Computed values

formula & space group & method & result \\
\hline
C$_{26}$H$_{32}$N$_2$ & No. 2 & r2SCAN+SOC & spin splitting ΔE$_{VB}$ 0.00 meV; α (VB spin splitting) 0.00 eV Å; CB spin splitting 0.00 meV; spin-splitting coefficient α for conduction electrons 0.00 eV Å \\
NaSrTaS4 & P21/m & r2SCAN+SOC & spin splitting ΔE$_{VB}$ 0.00 meV; α (VB spin splitting) 0.00 eV Å; CB spin splitting 0.00 meV; spin-splitting coefficient α for conduction electrons 0.00 eV Å \\
Mg$_5$SrSb$_4$ & No. 164 & r2SCAN+SOC & spin splitting ΔE$_{VB}$ 0.00 meV; α (VB spin splitting) 0.00 eV Å; CB spin splitting 0.00 meV; spin-splitting coefficient α for conduction electrons 0.00 eV Å \\
La$_2$SeSF$_2$ & No. 99 & r2SCAN+SOC & spin splitting ΔE$_{VB}$ 0.00 meV; CB spin splitting 0.00 meV \\
HfBi$_2$CaO$_6$ & No. 146 & r2SCAN+SOC & spin splitting ΔE$_{VB}$ 32 meV; CB spin splitting 420 meV; spin-splitting coefficient α for conduction electrons 1.3 eV Å \\
AgLiCs$_2$Se$_2$ & No. 72 & r2SCAN+SOC & spin splitting ΔE$_{VB}$ 0.00 meV; α (VB spin splitting) 0.00 eV Å; CB spin splitting 0.00 meV; spin-splitting coefficient α for conduction electrons 0.00 eV Å \\
C$_{12}$H$_{36}$AgBiI$_{12}$N$_4$ & No. 2 & r2SCAN+SOC & spin splitting ΔE$_{VB}$ 0.00 meV; α (VB spin splitting) 0.00 eV Å; CB spin splitting 0.00 meV; spin-splitting coefficient α for conduction electrons 0.00 eV Å \\
ReMg$_2$LiN$_4$ & No. 31 & r2SCAN+SOC & spin splitting ΔE$_{VB}$ 0.00 meV; CB spin splitting 0.00 meV; spin-splitting coefficient α for conduction electrons 0.09 eV Å \\
K4Br3Cl & Cmmm & r2SCAN+SOC & spin splitting ΔE$_{VB}$ 0.00 meV; α (VB spin splitting) 0.00 eV Å; CB spin splitting 0.00 meV; spin-splitting coefficient α for conduction electrons 0.00 eV Å \\
C12H11N3O5 & P21 & r2SCAN+SOC & spin splitting ΔE$_{VB}$ 0.00 meV; CB spin splitting 0.00 meV \\
C$_{18}$H$_{18}$ClN$_3$O$_4$ & No. 1 & r2SCAN+SOC & spin splitting ΔE$_{VB}$ 2 meV; CB spin splitting 0.00 meV \\
Tc$_6$Cs$_4$Se$_{13}$ & No. 15 & r2SCAN+SOC & spin splitting ΔE$_{VB}$ 0.00 meV; α (VB spin splitting) 0.00 eV Å; CB spin splitting 0.00 meV; spin-splitting coefficient α for conduction electrons 0.00 eV Å \\
WRb$_2$F$_8$ & No. 44 & r2SCAN+SOC & spin splitting ΔE$_{VB}$ 0.00 meV; CB spin splitting 2 meV \\
ZrTl$_2$Cl$_5$F & No. 107 & r2SCAN+SOC & spin splitting ΔE$_{VB}$ 0.00 meV; CB spin splitting 0.00 meV \\
SrCaGe2N4 & I-4 & r2SCAN+SOC & spin splitting ΔE$_{VB}$ 0.00 meV; CB spin splitting 0.00 meV \\
beta-strontium hafnium sulfide & - & r2SCAN+SOC & spin splitting ΔE$_{VB}$ 0.00 meV; α (VB spin splitting) 0.00 eV Å; CB spin splitting 0.00 meV; spin-splitting coefficient α for conduction electrons 0.00 eV Å \\
SbTeCl & No. 186 & r2SCAN+SOC & spin splitting ΔE$_{VB}$ 120 meV; α (VB spin splitting) 1.1 eV Å; CB spin splitting 0.00 meV; spin-splitting coefficient α for conduction electrons 0.15 eV Å \\
ZrPbAg$_2$F$_8$ & No. 47 & r2SCAN+SOC & spin splitting ΔE$_{VB}$ 0.00 meV; α (VB spin splitting) 0.00 eV Å; CB spin splitting 0.00 meV; spin-splitting coefficient α for conduction electrons 0.00 eV Å \\
TlK$_3$Cs$_2$F$_6$ & No. 12 & r2SCAN+SOC & spin splitting ΔE$_{VB}$ 0.00 meV; α (VB spin splitting) 0.00 eV Å; CB spin splitting 0.00 meV; spin-splitting coefficient α for conduction electrons 0.00 eV Å \\
ZnTl$_2$CsF$_5$ & No. 140 & r2SCAN+SOC & spin splitting ΔE$_{VB}$ 0.00 meV; α (VB spin splitting) 0.00 eV Å; CB spin splitting 0.00 meV; spin-splitting coefficient α for conduction electrons 0.00 eV Å \\
BaCuInSe3 & Cmcm & r2SCAN+SOC & spin splitting ΔE$_{VB}$ 0.00 meV; α (VB spin splitting) 0.00 eV Å; CB spin splitting 0.00 meV; spin-splitting coefficient α for conduction electrons 0.00 eV Å \\
paraelectric antimony sulfoiodide & - & r2SCAN+SOC & spin splitting ΔE$_{VB}$ 0.00 meV; α (VB spin splitting) 0.00 eV Å; CB spin splitting 0.00 meV; spin-splitting coefficient α for conduction electrons 0.00 eV Å \\
GaCsGeSe$_3$ & No. 63 & r2SCAN+SOC & spin splitting ΔE$_{VB}$ 0.00 meV; α (VB spin splitting) 0.00 eV Å; CB spin splitting 0.00 meV; spin-splitting coefficient α for conduction electrons 0.00 eV Å \\
HfInCuTe$_2$Se & No. 63 & r2SCAN+SOC & spin splitting ΔE$_{VB}$ 0.00 meV; α (VB spin splitting) 0.00 eV Å; CB spin splitting 0.00 meV; spin-splitting coefficient α for conduction electrons 0.00 eV Å \\
C$_6$H$_6$N$_4$O$_4$ & No. 2 & r2SCAN+SOC & spin splitting ΔE$_{VB}$ 0.00 meV; α (VB spin splitting) 0.00 eV Å; CB spin splitting 0.00 meV; spin-splitting coefficient α for conduction electrons 0.00 eV Å \\
spinel magnesium indium oxide & No. 227 & r2SCAN+SOC & spin splitting ΔE$_{VB}$ 0.00 meV; α (VB spin splitting) 0.00 eV Å; CB spin splitting 0.00 meV; spin-splitting coefficient α for conduction electrons 0.00 eV Å \\
quadruple perovskite Co$_4$Cu$_3$YO$_{12}$ & - & r2SCAN+SOC & spin splitting ΔE$_{VB}$ 0.00 meV; α (VB spin splitting) 0.00 eV Å; conduction-band split-off energy 0.038 eV; CB spin splitting 0.00 meV; spin-splitting coefficient α for conduction electrons 0.00 eV Å \\
Na$_2$K$_4$AsP & No. 187 & r2SCAN+SOC & spin splitting ΔE$_{VB}$ 0.00 meV; CB spin splitting 0.00 meV \\
C$_8$H$_{18}$BBr$_2$NO$_2$ & No. 2 & r2SCAN+SOC & spin splitting ΔE$_{VB}$ 0.00 meV; α (VB spin splitting) 0.00 eV Å; CB spin splitting 0.00 meV; spin-splitting coefficient α for conduction electrons 0.00 eV Å \\
LaGeSbO$_6$ & No. 149 & r2SCAN+SOC & spin splitting ΔE$_{VB}$ 1 meV; CB spin splitting 0.00 meV \\
PdCs$_2$Br$_2$F$_4$ & No. 139 & r2SCAN+SOC & spin splitting ΔE$_{VB}$ 0.00 meV; α (VB spin splitting) 0.00 eV Å; CB spin splitting 0.00 meV; spin-splitting coefficient α for conduction electrons 0.00 eV Å \\
Nb$_2$RbPSe$_{10}$ & No. 7 & r2SCAN+SOC & spin splitting ΔE$_{VB}$ 2 meV; CB spin splitting 11 meV \\